crystal  case  functional  remark  screening contribution to the Ga 2p binding-energy shift with respect to the average inside the a-InGaZnO4 without the defect [eV]
a-Al2O3-coated a-InGaZnO4  Ga atom (bonded to 4 O at 1.77 to 1.94 Å; 2.7 Å from the defect's centre; 0.5 Å into the amorphous InGaZnO4 from the interface) at an O vacancy (charge +2; 0.2 Å into the amorphous InGaZnO4 from the interface) in a stack  PBEsol ΔSCF on HSE06 geometries  atoms' shifts narrowly missed their lab check; one small model of the interface; includes a wider rearrangement of the stack  0.15